Computed values

r²SCAN gives orthorhombic InAl<sub>2</sub>Sb<sub>3</sub> in Imm2, No. 44 (+0.75% [010]/[100] shear strain) a calculated smallest direct gap of 1.264 eV.